DFT results

| compound | system | functional | remark | Si-O separation at the saddle point (bond formed in the reaction) [angstrom] | O-H separation at the saddle point (bond formed in the reaction) [angstrom] | O-H separation at the saddle point (bond broken in the reaction) [angstrom] | Si-O separation at the saddle point (bond broken in the reaction) [angstrom] | minimum possible magnitude of the TS imaginary frequency [1/cm] |
|---|---|---|---|---|---|---|---|---|
| a-SiO₂ surface, OH coverage 4.1 nm⁻² | etch step (*O)2SiF2 + H2O(g) → (*O)SiF2(OH) + *OH (H2O breaking the Si-O back bond), initial Si site coordination: 2 F at 1.58/1.58 Å + 2 O at 1.59/1.61 Å, A_cell = 1.45 nm² | r²SCAN+rVV10 | one patch of a glass that a learned potential made; one site of one small amorphous model; the reference surface relaxed to a lower form; the surface is metastable, as it has a lower form | 1.72 | 1.22 | 1.19 | 1.93 | 983 |